DFT results

stack of α-In2Se3-type Ga2Se3 (fourfold side up), α-In2Se3-type Ga2Se3 (fourfold side down) and α-In2Se3-type Ga2Se3 (fourfold side down) (bottom to top) in AcBbA BaAcB AbBcA stacking, sites lettered from the bottom, anions in capitals
functional: LDA
remark: not checked against measurements
lattice constant set equal to that of the freestanding monolayer: 3.736 Å

clean (100) surface of TiN, C atom (bonded to 2 H, C and Ga) of intact adsorbed GaEt3, coverage 0.86 per nm²
functional: r²SCAN on r²SCAN+rVV10 geometries
ground-state q_Bader(C): -0.33 e

bare amorphous InGaZnO4, Si atom (bonded to 2 H and 2 Cl) of intact adsorbed SiH2Cl2, coverage 0.86 per nm²
functional: PBEsol ΔSCF on r²SCAN+rVV10 geometries
remark: not checked against measurements; one small patch, and a learned potential made the glass; at best metastable, as a reacted form is lower
ΔBE(Si 2p3/2) vs. Si bonded to 2 H and 2 Cl in SiH2Cl2(g): -0.05 eV

elementary step AlHCl* + * → AlH* + Cl* on W(110)
functional: harmonic transition-state theory on rev-vdW-DF2
remark: this method missed its lab check on barriers
log10 k_fwd (s⁻¹) at 200 °C: 7.4
log10 k_fwd (s⁻¹) at 300 °C: 8.2
log10 k_fwd (s⁻¹) at 400 °C: 8.8
300 °C reverse rate constant per site at unit coverages, log10(k/s⁻¹): 8.8

Ga-doped rutile TiO2 with 2 Ga replacing Ti and 1 O vacancy per 8 formula units, lowest arrangement found, (110) film clamped to the lattice of MoO2, space group P1, the ideal rutile cell's axes a ≤ b
functional: LDA
remark: not checked against measurements; for one orientation of the dopants; undoped rutile TiO2 comes out much too soft; includes local shifts around the defects
mean polar off-centring of titanium along the a axis: 0.012 Å
mean Ti polar displacement along the b axis: 0.051 Å
avg. Ti polar shift ∥ c: 0.059 Å

interstitial H in amorphous In-Ga-Zn oxide (In:Ga:Zn = 1:3:2)
functional: HISS
remark: a learned potential made the glass; not checked against measurements; in r2SCAN it would probably ionise first at some sites; a larger cell would probably lower r2SCAN's barrier at some sites
std. dev. over sites of the lowest single-hop barrier, H from metal to hydroxyl, charge -1: 0.35 eV

NiCp2 adsorbed on hydroxylated anatase TiO2(001), with 4.7 terminal OH per nm², coverage 0.78 per nm², intact
functional: r²SCAN+rVV10
remark: the gap nearly closes, so it's sensitive to the cell and method; the real surface's reconstruction is left out
shortest nonbonded H···Ti distance between adsorbate H and surface Ti: 3.19 Å
maximum change in Ni–C bond length upon adsorption: -0.028 Å

clean Ge(100)-p(2×2) surface with asymmetric dimers, surface Ge atom (bonded to 3 Ge, and to C of the adsorbate; 0.6 Å below the adsorbate-free surface's top heavy atom) beside reacted Mo(CO)6 (split into C5MoO5 (on Ge) and CO (on Ge)), coverage 0.78 per nm²
functional: r²SCAN ΔSCF on r²SCAN+rVV10 geometries
remark: its lab check passed, but had no case like this; a 3p hole stands in for the 3d one; other products may be lower
Ge 3d5/2 XPS peak position on a binding-energy scale zeroed at the adsorbate-free surface's vacuum level and calibrated with one measured line: 34.41 eV
Ge 3d5/2 binding energy shift relative to the substrate peak: 0.61 eV
Ge 3d5/2 BE shift from the substrate line (initial-state part only): 0.40 eV
core-hole screening contribution to the Ge 3d5/2 BE shift relative to the substrate signal: 0.21 eV

alpha-quartz SiO2 (P3221), N on O's site next to interstitial F, charge -1, spin 1/2, about C1 symmetry, nucleus: Si with 3 O at 1.66 to 1.72 Å, 1 F at 1.72 Å and 1 N at 1.73 Å, 1.73 Å from the atom with the most spin
functional: r²SCAN on HSE06 geometries
remark: the isotropic part lacks core polarization
isotropic hyperfine interaction with the ²⁹Si nucleus: 35.4 MHz
anisotropic part b of the silicon-29 hyperfine interaction (where A∥ = a + 2b): -0.73 MHz

an adlayer of atomic C on Al/Ir-terminated IrAl(110), 1.02 nm² cell
functional: optB88-vdW//rev-vdW-DF2
remark: not checked against measurements
E_f per adsorbate at 1.0 nm⁻² (average, referenced to CH4(g) and H2(g)): 2.44 eV
E_f per adsorbate at 3.9 nm⁻² (average, referenced to CH4(g) and H2(g)): 2.75 eV
E_f per adsorbate at 4.9 nm⁻² (average, referenced to CH4(g) and H2(g)): 2.87 eV
E_f per adsorbate at 5.9 nm⁻² (average, referenced to CH4(g) and H2(g)): 2.91 eV

V_O near the a-Al2O3/a-InGa3Zn2O8 interface, 0.3 Å into the amorphous InGa3Zn2O8 from interface 1, total charge 0, reaction: the O vacancy + H2 → 2 H on its cations
functional: r2SCAN
remark: one path at one site in one model; the products have a lower arrangement; not checked against measurements
barrier height for the reverse reaction: 0.75 eV
energy of the final state relative to the initial state: 0.65 eV

gas-phase dissociative electron attachment e⁻ + MoCpCl(CO)3 → MoCp(CO)3⁻ + Cl
functional: ωB97M-V//ωB97X-D3(BJ)
remark: not checked against measurements
minimum energy thermochemically required for the reaction at 0 K: 0.86 eV

Ru(0001), with a quarter layer of O in hcp hollows (2×2), Cl atom (bonded to Hf, and to 2 Ru of the surface) of intact adsorbed HfCl4, coverage 0.99 per nm²
functional: PBEsol ΔSCF on r²SCAN+rVV10 geometries
remark: its lab check passed, but had no case like this
Cl 2p3/2 XPS peak position on a Fermi-referenced binding-energy scale calibrated with one measured line: 198.83 eV

Mg solute at the fcc Cu Σ5 (001) twist grain boundary, one solute atom per 0.64 nm²
functional: r2SCAN
remark: only its sign was checked against measurements
solute-induced change in the work of separation per solute atom in the Rice-Wang model, lowest-energy site on either fracture surface (negative = embrittling): -0.34 eV
ΔW_sep (solute at its lowest-energy fracture-surface site): -0.09 J m-2

SiMe3(NMe2) adsorbed on bare In0.5Ga0.5As(110), coverage 0.69 per nm², intact
functional: HSE06-D3//r²SCAN+rVV10
remark: the same calculation in r2SCAN+rVV10 missed its lab check; the alloy is an ordered stand-in
Ead (negative values indicate attraction to the surface): -1.26 eV

the aqueous cleavage of the Y-O bond of Y(OH)F(H2O)-OY(OH)2(H2O) (a cluster model of Y2O3) by HF2⁻, 3 further explicit waters, etchant at 1 mol/L, a path on which the metal first binds the new group
functional: ωB97M-V/SMD//B3LYP-D4
remark: this method missed its lab check; rough, as its top isn't a saddle; the metal has fewer neighbors than in many solids, so may react far more easily than its film; the metal may hold too few waters; ωB97M-V's barriers on metals are below measured ones; forms with a further bridge, which can be much lower, were left out
Gibbs free energy barrier at 25 °C (largest rise from the reactants or any preceding minimum): 45.9 kJ/mol
base-10 logarithm of the per-bond Eyring rate in s⁻¹ at 25 °C and an etchant concentration of 1 mol L⁻¹: 4.7

amorphous gallium zinc oxide with an atomic Ga:Zn ratio of 1:2, O atom (neighbours Zn at 1.92 Å (which has 4 O), Zn at 1.97 Å (4 O), Zn at 1.97 Å (4 O); 2.54 Å from the defect) at interstitial H (charge 0; as H on metal; nearest metals Zn at 1.8 Å, Zn at 1.8 Å, Zn at 2.0 Å, Zn at 2.6 Å and Ga at 2.8 Å)
functional: LAK on r²SCAN geometries
remark: a learned potential made the glass; the structure isn't a minimum in HSE06; this form is never the stable one in HSE06
l = 0 component of the spin population in the atom's PAW augmentation sphere: 0.004 electrons
atomic p spin population (PAW sphere): 0.144 electrons

cubic C (carbon) (Fd-3m), silicon–carbon complex (Si_C–C_i), charge -2, Cs symmetry
functional: HSE06 at r²SCAN's lattice
smallest bond length r(C–C) in the defect center: 1.324 Å

F on O's site in amorphous In-Ga-Zn oxide (In:Ga:Zn = 4:1:1)
functional: DD-PBE0
remark: a learned potential made the glass; not checked against measurements; the sites that gave a value needn't be typical
σ(ΔE_rxn) over sites for filling V_O from ½F2 (q = 0 → +1, EF = EC): 0.13 eV
σ(ΔE_rxn) over sites for filling V_O from ½F2 (q = +2 → +1, EF = EC): 0.30 eV

Si3N4 on Si(001), Si atom (bonded to 4 Si at 2.34 to 2.47 Å; 1.3 Å into the Si from the interface) in a stack
functional: HSE06
remark: one small model of the interface
IAO atomic charge of silicon in the electronic ground state: -0.11 e

gaseous AlH(OH)2⁻, doublet, anion of: hydridodihydroxoaluminium
functional: ωB97X-D3(BJ)
remark: the ion is at best metastable
center-to-ligand Al-H separation: 1.625 Å
shortest centre–ligand Al–O bond distance: 1.765 Å
longest Al–O distance from the central atom to a ligand: 1.772 Å
smallest H–Al–O bond angle: 108 deg
maximum H-Al-O angle: 114 deg
O–Al–O angle: 112 deg

amorphous In-Ga-Zn oxide (In:Ga:Zn = 2:1:3), O atom (bonded to 4 In; 3.26 Å from the defect) at interstitial H (charge -1; as H on metal; nearest metals Zn at 1.7 Å, In at 2.0 Å, Zn at 3.0 Å, In at 3.0 Å and Zn at 3.5 Å)
functional: r2SCAN
remark: not checked against measurements; a learned potential made the glass; usually not the lowest form at this charge; without the cell's charged background, about 0.2 eV higher per unit of positive charge; with the core hole its sign may differ
initial-state O 1s core-level binding energy shift relative to the O average in the defect-free film: 0.05 eV
initial-state ΔBE(O 1s) vs. the same atom without the defect: -0.02 eV

gas-phase ion-pair formation e⁻ + WMe → W⁺ + CH3⁻ + e⁻
functional: ωB97M-V//ωB97X-D3(BJ)
remark: not checked against measurements
minimum energy thermochemically required for the reaction at 0 K: 10.23 eV

hexagonal AlN (aluminium nitride) (P63mc), brittle cleavage on a (10-10) plane containing an interstitial nitrogen layer, wurtzite structure, 1.62 N per nm² or 1 per 4 primitive cells of the plane, neutral cell, cut between atomic planes 1.79 Å apart, with Al and N outermost on both sides
functional: r2SCAN
rigid decohesion energy at an opening of 0.25 Å: 0.583 J m-2
rigid decohesion energy at an opening of 0.45 Å: 1.436 J m-2
rigid decohesion energy at an opening of 0.65 Å: 2.316 J m-2
rigid decohesion energy at an opening of 0.9 Å: 3.289 J m-2
rigid decohesion energy at an opening of 1.4 Å: 4.637 J m-2
rigid decohesion energy at an opening of 2.2 Å: 5.570 J m-2